Formula & Symmetry & Case & Theory & Remark & Result & experiment \\
\hline
Hg5S3Se2 & Cm & - & r2SCAN & - & ρ_calc 7.585 g cm⁻³; average nearest-neighbour interatomic distance 2.587 angstrom; lattice constant a 14.17 angstrom; b 4.271 angstrom; c-axis length 10.46 angstrom; interaxial angle β in the conventional cell 119.6 degrees & - \\
GaSeTe & P1, triclinic & - & PBEsol & - & ρ_calc 5.800 g cm⁻³; average nearest-neighbour interatomic distance 2.502 angstrom; lattice constant a 3.999 angstrom; b 6.080 angstrom; c-axis length 6.916 angstrom; average first-shell bond length around the Te site 2.657 angstrom & - \\
LaMnO3 (lanthanum manganese oxide) & R-3, rhombohedral & - & r2SCAN & not the ground state & ρ_calc 6.683 g cm⁻³; average nearest-neighbour interatomic distance 2.024 angstrom; lattice constant a 5.591 angstrom; c-axis length 13.32 angstrom; mean Mn-site bond distance (CN = 6) 1.998 angstrom & LaMnO3 (pseudocubic distorted perovskite, Pnma): density 6.89 g/cm³ (calculated from crystal structure) \\
SnSTe & Pmna, orthorhombic & - & r2SCAN+rVV10 & - & ρ_calc 5.115 g cm⁻³; average nearest-neighbour interatomic distance 2.710 angstrom; lattice constant a 3.902 angstrom; b 6.655 angstrom; c-axis length 13.92 angstrom & - \\
Sr2LuFeO6 (strontium lutetium iron oxide) & Fm-3m, cubic & +2% isotropic strain within the (001) plane & r2SCAN & not the ground state & ρ_calc 6.382 g cm⁻³; average nearest-neighbour interatomic distance 2.082 angstrom; shortest Lu nearest-neighbour distance 2.126 angstrom; longest center-to-vertex distance in the Lu coordination polyhedron 2.178 angstrom; perpendicular strain ε_⊥ along the (001) normal -1.034 % & - \\
Ru-Ir compound Ru7Ir & P-6m2, hexagonal & - & r2SCAN & - & ρ_calc 13.69 g cm⁻³; average nearest-neighbour interatomic distance 2.643 angstrom; lattice constant a 2.710 angstrom; c-axis length 17.15 angstrom; mean Ir-site bond distance (CN = 12) 2.701 angstrom & - \\
Ru-Ir compound Ru5Ir & Cmmm, orthorhombic & - & PBEsol & - & ρ_calc 14.32 g cm⁻³; average nearest-neighbour interatomic distance 2.662 angstrom; lattice constant a 3.780 angstrom; b 11.33 angstrom; c-axis length 3.778 angstrom; mean Ru-site bond distance (CN = 8) 2.667 angstrom & - \\
Mn-Pt-Ni compound Mn2Pt2Ni7 & C2/m, monoclinic & - & PBEsol & - & ρ_calc 11.78 g cm⁻³; average nearest-neighbour interatomic distance 2.471 angstrom; lattice constant a 8.100 angstrom; b 3.588 angstrom; c-axis length 9.159 angstrom; interaxial angle β in the conventional cell 105.2 degrees & - \\
In4HgTe3 (indium mercury telluride) & Pmmm, orthorhombic & - & r2SCAN & - & ρ_calc 7.156 g cm⁻³; average nearest-neighbour interatomic distance 3.068 angstrom & - \\
CaRuPb2O6 (calcium ruthenium lead oxide) & R3, rhombohedral & ordered, space group R3, 71% unlike pairs & r2SCAN & - & ρ_calc 7.710 g cm⁻³; average nearest-neighbour interatomic distance 2.081 angstrom & - \\
Pd-Cu-Sn compound Pd2CuSn & Fm-3m, cubic & - & r2SCAN & - & ρ_calc 10.62 g cm⁻³; average nearest-neighbour interatomic distance 2.717 angstrom; lattice constant a 6.275 angstrom; mean Pd-site bond distance (CN = 8) 2.717 angstrom & Pd2CuSn (cabriite): density 10.7 g/cm³ \\
NbSi7C8 & P3m1, trigonal & - & r2SCAN & - & ρ_calc 3.705 g cm⁻³; average nearest-neighbour interatomic distance 1.901 angstrom; lattice constant a 3.105 angstrom; c-axis length 20.70 angstrom; mean Nb-site bond distance (CN = 4) 2.071 angstrom & - \\